Calculated properties

layer of Cl adatoms on the (110) surface of RuAl with mixed Al-Ru termination (surface cell area 1.01 nm²) was studied in optB88-vdW//rev-vdW-DF2 (remark: not checked against measurements; a forced packing, past saturation), where its average formation energy per adsorbate at a coverage of 15.8 nm⁻², relative to gas-phase Cl2 equals -0.89 eV. the CH3CH(CH3)O adsorbate layer on the Si termination of C49-TiSi2(021) (axis convention a < c < b) (surface cell area 1.36 nm²) was studied in r2SCAN+rVV10//rev-vdW-DF2 (remark: not checked against measurements; a forced packing, past saturation; lies above a mixture of thinner and denser layers in rev-vdW-DF2), where its adsorbate formation energy, averaged over all adsorbates at 6.6/nm², with respect to CH4(g), H2O(g) and H2(g) equals 1.84 eV. Within optB88-vdW//rev-vdW-DF2, an adlayer of atomic F on Si-terminated PtSi(011) (axes b < a < c) (1.58 nm² cell) (remark: not checked against measurements; lies above a mixture of thinner and denser layers in rev-vdW-DF2; may be far too high, as forms that rebuild the surface were set aside) is found to have an average formation energy per adsorbate at a coverage of 5.7 nm⁻², relative to gas-phase F2 of -4.41 eV. an adlayer of CH on Al/Co-terminated CoAl(110) (0.91 nm² cell) was studied in r2SCAN+rVV10//rev-vdW-DF2 (remark: not checked against measurements; the slab's lower magnetic state isn't used), where its average formation energy per adsorbate with respect to CH4 and H2 gases, 1.1 adsorbates/nm² equals 0.90 eV, its average formation energy per adsorbate with respect to CH4 and H2 gases, 4.4 adsorbates/nm² equals 0.85 eV and its average formation energy per adsorbate with respect to CH4 and H2 gases, 9.9 adsorbates/nm² equals 1.42 eV. an adlayer of (CH3)3CN on Al-terminated Al3Ta(110) (1.4 nm² cell) was studied in RPBE//rev-vdW-DF2 (remark: not checked against measurements), where its adsorbate formation energy, averaged over all adsorbates at 0.7/nm², with respect to CH4(g), NH3(g) and H2(g) equals 3.34 eV, its adsorbate formation energy, averaged over all adsorbates at 1.4/nm², with respect to CH4(g), NH3(g) and H2(g) equals 3.34 eV, its adsorbate formation energy, averaged over all adsorbates at 2.2/nm², with respect to CH4(g), NH3(g) and H2(g) equals 3.56 eV, its adsorbate formation energy, averaged over all adsorbates at 2.9/nm², with respect to CH4(g), NH3(g) and H2(g) equals 3.75 eV, its adsorbate formation energy, averaged over all adsorbates at 3.6/nm², with respect to CH4(g), NH3(g) and H2(g) equals 4.14 eV and its adsorbate formation energy, averaged over all adsorbates at 4.3/nm², with respect to CH4(g), NH3(g) and H2(g) equals 4.55 eV. Within rev-vdW-DF2, C adlayer on the Si-terminated TaSi2(10-12) surface (surface cell area 1.53 nm²) (remark: not checked against measurements; the surface itself rearranges) is found to have an average formation energy per adsorbate with respect to CH4 and H2 gases, 0.7 adsorbates/nm² of 1.87 eV, an average formation energy per adsorbate with respect to CH4 and H2 gases, 2.0 adsorbates/nm² of 1.83 eV, an average formation energy per adsorbate with respect to CH4 and H2 gases, 3.9 adsorbates/nm² of 1.86 eV, an average formation energy per adsorbate with respect to CH4 and H2 gases, 5.9 adsorbates/nm² of 1.93 eV and an average formation energy per adsorbate with respect to CH4 and H2 gases, 10.5 adsorbates/nm² of 2.10 eV. Within r2SCAN+rVV10//rev-vdW-DF2, CH3C-covered Rh(211) (surface cell area 1.07 nm²) (remark: the surface itself rearranges; a forced packing, past saturation; the slab's lower magnetic state isn't used) is found to have an average formation energy per adsorbate with respect to CH4 and H2 gases, 13.1 adsorbates/nm² of 2.73 eV. SiH-covered Ir(111) (surface cell area 1.03 nm²) was studied in rev-vdW-DF2 (remark: lies above a mixture of thinner and denser layers in rev-vdW-DF2), where its average formation energy per adsorbate with respect to SiH4 and H2 gases, 11.6 adsorbates/nm² equals -1.41 eV and its average formation energy per adsorbate with respect to SiH4 and H2 gases, 13.6 adsorbates/nm² equals -1.08 eV. an adlayer of CH3C on Si-terminated tetragonal MoSi2(112) (1.24 nm² cell) was studied in r2SCAN+rVV10//rev-vdW-DF2 (remark: not checked against measurements), where its average formation energy per adsorbate with respect to CH4 and H2 gases, 0.8 adsorbates/nm² equals 1.54 eV, its average formation energy per adsorbate with respect to CH4 and H2 gases, 2.4 adsorbates/nm² equals 1.50 eV and its average formation energy per adsorbate with respect to CH4 and H2 gases, 9.7 adsorbates/nm² equals 2.43 eV. Within optB88-vdW//rev-vdW-DF2, I adlayer on the Al-terminated Ni2Al3(10-11) surface (surface cell area 1.21 nm²) (remark: not checked against measurements) is found to have an average formation energy per adsorbate at a coverage of 0.8 nm⁻², relative to gas-phase I2 of -2.26 eV, an average formation energy per adsorbate at a coverage of 1.7 nm⁻², relative to gas-phase I2 of -2.28 eV, an average formation energy per adsorbate at a coverage of 2.5 nm⁻², relative to gas-phase I2 of -2.22 eV, an average formation energy per adsorbate at a coverage of 3.3 nm⁻², relative to gas-phase I2 of -2.19 eV, an average formation energy per adsorbate at a coverage of 4.1 nm⁻², relative to gas-phase I2 of -2.12 eV and an average formation energy per adsorbate at a coverage of 5.0 nm⁻², relative to gas-phase I2 of -2.03 eV. Mo(321) with an adlayer of Cl atoms (surface cell area 1.11 nm²) was studied in r2SCAN+rVV10//rev-vdW-DF2 (remark: a forced packing, past saturation), where its average formation energy per adsorbate at a coverage of 16.2 nm⁻², relative to gas-phase Cl2 equals -1.87 eV. CHC-covered Al/Sc-terminated Al3Sc(111) (surface cell area 1.16 nm²) was studied in r2SCAN+rVV10//rev-vdW-DF2 (remark: not checked against measurements; the surface itself rearranges; lies above a mixture of thinner and denser layers in rev-vdW-DF2), where its average formation energy per adsorbate with respect to CH4 and H2 gases, 5.2 adsorbates/nm² equals 3.43 eV and its average formation energy per adsorbate with respect to CH4 and H2 gases, 8.6 adsorbates/nm² equals 3.81 eV. P adlayer on the Si-terminated Mo5Si3(110) surface (surface cell area 1.01 nm²) was studied in RPBE//rev-vdW-DF2 (remark: not checked against measurements), where its average formation energy per adsorbate with respect to PH3 and H2 gases, 1.0 adsorbates/nm² equals -0.95 eV, its average formation energy per adsorbate with respect to PH3 and H2 gases, 4.0 adsorbates/nm² equals -0.91 eV, its average formation energy per adsorbate with respect to PH3 and H2 gases, 6.0 adsorbates/nm² equals -0.76 eV, its average formation energy per adsorbate with respect to PH3 and H2 gases, 8.0 adsorbates/nm² equals -0.49 eV, its average formation energy per adsorbate with respect to PH3 and H2 gases, 11.9 adsorbates/nm² equals -0.20 eV and its average formation energy per adsorbate with respect to PH3 and H2 gases, 13.9 adsorbates/nm² equals -0.11 eV. Within r2SCAN+rVV10//rev-vdW-DF2, MnP-type RhSi(011) (axes b < a < c), Si-terminated, with an atomic I adlayer (surface cell area 1.58 nm²) (remark: not checked against measurements; lies above a mixture of thinner and denser layers in rev-vdW-DF2) is found to have an average formation energy per adsorbate at a coverage of 8.2 nm⁻², relative to gas-phase I2 of -1.29 eV and an average formation energy per adsorbate at a coverage of 8.8 nm⁻², relative to gas-phase I2 of -1.20 eV. an adlayer of Cp on Al-terminated θ-CuAl2(001) (surface cell area 1.83 nm²) was studied in r2SCAN+rVV10//rev-vdW-DF2 (remark: not checked against measurements), where its average formation energy per adsorbate with respect to CH4 and H2 gases, 0.5 adsorbates/nm² equals 5.75 eV, its average formation energy per adsorbate with respect to CH4 and H2 gases, 1.1 adsorbates/nm² equals 5.76 eV, its average formation energy per adsorbate with respect to CH4 and H2 gases, 1.6 adsorbates/nm² equals 5.77 eV, its average formation energy per adsorbate with respect to CH4 and H2 gases, 2.2 adsorbates/nm² equals 5.78 eV, its average formation energy per adsorbate with respect to CH4 and H2 gases, 2.7 adsorbates/nm² equals 5.75 eV and its average formation energy per adsorbate with respect to CH4 and H2 gases, 3.8 adsorbates/nm² equals 6.14 eV. C/ScSi(010) (adatom layer, Sc/Si-terminated surface, c < a < b) (surface cell area 1.16 nm²) was studied in r2SCAN+rVV10//rev-vdW-DF2 (remark: not checked against measurements; lies above a mixture of thinner and denser layers in rev-vdW-DF2), where its average formation energy per adsorbate with respect to CH4 and H2 gases, 3.4 adsorbates/nm² equals 2.34 eV and its average formation energy per adsorbate with respect to CH4 and H2 gases, 5.2 adsorbates/nm² equals 2.33 eV. Within RPBE//rev-vdW-DF2, a Me-amd adlayer on Ru(10-15) (1.69 nm² cell, Me-amd: N,N'-dimethylacetamidinate) (remark: not checked against measurements) is found to have an adsorbate formation energy, averaged over all adsorbates at 4.1/nm², with respect to CH4(g), NH3(g) and H2(g) of 5.90 eV. NH-covered Co/Si-terminated CoSi(100) (surface cell area 1.17 nm²) was studied in RPBE//rev-vdW-DF2 (remark: not checked against measurements), where its average formation energy per adsorbate with respect to NH3 and H2 gases, 0.9 adsorbates/nm² equals 0.37 eV, its average formation energy per adsorbate with respect to NH3 and H2 gases, 3.4 adsorbates/nm² equals 0.49 eV, its average formation energy per adsorbate with respect to NH3 and H2 gases, 5.1 adsorbates/nm² equals 0.54 eV, its average formation energy per adsorbate with respect to NH3 and H2 gases, 6.8 adsorbates/nm² equals 0.59 eV and its average formation energy per adsorbate with respect to NH3 and H2 gases, 10.2 adsorbates/nm² equals 0.73 eV. NH2-covered Al/Ir-terminated IrAl(110) (surface cell area 1.02 nm²) was studied in optB88-vdW//rev-vdW-DF2 (remark: not checked against measurements; the surface itself rearranges), where its average formation energy per adsorbate with respect to NH3 and H2 gases, 11.7 adsorbates/nm² equals -0.14 eV, its average formation energy per adsorbate with respect to NH3 and H2 gases, 13.7 adsorbates/nm² equals -0.01 eV and its average formation energy per adsorbate with respect to NH3 and H2 gases, 15.6 adsorbates/nm² equals 0.11 eV. CN-covered N/Ti-terminated TiN(100) (surface cell area 1.07 nm²) was studied in r2SCAN+rVV10//rev-vdW-DF2 (remark: not checked against measurements), where its adsorbate formation energy, averaged over all adsorbates at 6.5/nm², with respect to CH4(g), NH3(g) and H2(g) equals 2.97 eV, its adsorbate formation energy, averaged over all adsorbates at 8.4/nm², with respect to CH4(g), NH3(g) and H2(g) equals 3.14 eV, its adsorbate formation energy, averaged over all adsorbates at 10.2/nm², with respect to CH4(g), NH3(g) and H2(g) equals 3.48 eV and its adsorbate formation energy, averaged over all adsorbates at 11.2/nm², with respect to CH4(g), NH3(g) and H2(g) equals 3.67 eV. Within rev-vdW-DF2, the NH2(ads) layer on HfSi(210) (Si-term., b < c < a) (surface cell area 1.07 nm²) (remark: not checked against measurements; lies above a mixture of thinner and denser layers in rev-vdW-DF2) is found to have an average formation energy per adsorbate with respect to NH3 and H2 gases, 14.0 adsorbates/nm² of -0.17 eV. Within optB88-vdW//rev-vdW-DF2, CH3O-covered Ni/Si-terminated NiSi(111) (surface cell area 1.16 nm²) (remark: not checked against measurements; the surface itself rearranges; at best metastable in rev-vdW-DF2; may be far too high, as forms that rebuild the surface were set aside) is found to have an adsorbate formation energy, averaged over all adsorbates at 12.1/nm², with respect to CH4(g), H2O(g) and H2(g) of 0.74 eV. an adlayer of NH2 on Si-terminated CoSi2(111) (1.12 nm² cell) was studied in RPBE//rev-vdW-DF2 (remark: not checked against measurements; the surface itself rearranges), where its average formation energy per adsorbate with respect to NH3 and H2 gases, 9.9 adsorbates/nm² equals -0.14 eV, its average formation energy per adsorbate with respect to NH3 and H2 gases, 11.7 adsorbates/nm² equals -0.05 eV, its average formation energy per adsorbate with respect to NH3 and H2 gases, 12.6 adsorbates/nm² equals 0.08 eV and its average formation energy per adsorbate with respect to NH3 and H2 gases, 16.1 adsorbates/nm² equals 0.59 eV. Within RPBE//rev-vdW-DF2, an adlayer of WCp on Si-terminated tetragonal WSi2(112) (surface cell area 1.66 nm²) (remark: not checked against measurements; a forced packing, past saturation) is found to have an average formation energy per adsorbate with respect to solid W, CH4 gas and H2 gas, 4.8 adsorbates/nm² of 6.83 eV.